{"formula": "Cs4Pb5", "sg": "I4, #79", "xc": "r2SCAN with spin-orbit coupling", "valence-band-edge valley splitting calculated with r²SCAN [meV]": 342}
{"formula": "SiBPO6", "sg": "P1", "xc": "an optimally tuned hybrid (PBE-based)", "calculated Eg,dir − Eg,fund (OT hybrid functional) [eV]": 0.13, "tuned SR EXX fraction [%]": 38.1, "Wannier function spread (tuning orbital) [Å²]": 1.12}